PBEsol+DMFT gives VGe2 in I4/mmm a largest long-lived d-shell local moment in the paramagnetic state of 0.214 Bohr magnetons, a largest instantaneous d-shell magnetic moment of 1.903 Bohr magnetons and a quasiparticle mass enhancement of 1.256.
PBEsol+DMFT predicts that TiAlSi in P-62m has a largest long-lived d-shell local moment in the paramagnetic state of 0.233 Bohr magnetons, a largest instantaneous d-shell magnetic moment of 1.668 Bohr magnetons and a quasiparticle mass enhancement of 1.190.
PBEsol+DMFT predicts that Sr2Na2NiO2Se2 in I4/mmm, #139 has a largest long-lived d-shell local moment in the paramagnetic state of 1.842 Bohr magnetons and a largest instantaneous d-shell magnetic moment of 1.886 Bohr magnetons.
PBEsol+DMFT gives Ti3AuN in Pm-3m (+2% biaxial strain in the (001) plane) a largest long-lived d-shell local moment in the paramagnetic state of 0.310 Bohr magnetons, a largest instantaneous d-shell magnetic moment of 1.605 Bohr magnetons and a quasiparticle mass enhancement of 1.380.
PBEsol+DMFT gives TiHf3SSe7 in P3m1 a largest long-lived d-shell local moment in the paramagnetic state of 0.039 Bohr magnetons and a largest instantaneous d-shell magnetic moment of 1.443 Bohr magnetons.
PBEsol+DMFT gives TaV2 Laves phase in Fd-3m, #227 (-3% axial strain in the [110] direction) a largest long-lived d-shell local moment in the paramagnetic state of 0.218 Bohr magnetons, a largest instantaneous d-shell magnetic moment of 1.868 Bohr magnetons and a quasiparticle mass enhancement of 1.182.
PBEsol+DMFT predicts that SrCr2C2 in I4/mmm (+1% biaxial strain in the (001) plane) has a largest long-lived d-shell local moment in the paramagnetic state of 0.566 Bohr magnetons, a largest instantaneous d-shell magnetic moment of 1.966 Bohr magnetons and a quasiparticle mass enhancement of 1.502.
PBEsol+DMFT gives Ni2Al in Fd-3m, #227 a largest long-lived d-shell local moment in the paramagnetic state of 0.121 Bohr magnetons, a largest instantaneous d-shell magnetic moment of 1.012 Bohr magnetons and a quasiparticle mass enhancement of 1.461.
PBEsol+DMFT gives TaRu5Si4 in P4/mmm (+1.5% biaxial strain in the (110) plane) a largest long-lived d-shell local moment in the paramagnetic state of 0.073 Bohr magnetons, a largest instantaneous d-shell magnetic moment of 1.443 Bohr magnetons and a quasiparticle mass enhancement of 1.066.
PBEsol+DMFT predicts that β-MoGe2 in I4/mmm has a largest long-lived d-shell local moment in the paramagnetic state of 0.029 Bohr magnetons, a largest instantaneous d-shell magnetic moment of 1.712 Bohr magnetons and a quasiparticle mass enhancement of 1.068.
PBEsol+DMFT predicts that Fe3PbSn2 in P6/mmm, #191 (remark: not the ground state) has a largest long-lived d-shell local moment in the paramagnetic state of 1.447 Bohr magnetons, a largest instantaneous d-shell magnetic moment of 2.122 Bohr magnetons and a quasiparticle mass enhancement of 3.540.
PBEsol+DMFT gives PtNiAl2 in Cm, #8 a largest long-lived d-shell local moment in the paramagnetic state of 0.035 Bohr magnetons, a largest instantaneous d-shell magnetic moment of 0.946 Bohr magnetons and a quasiparticle mass enhancement of 1.080.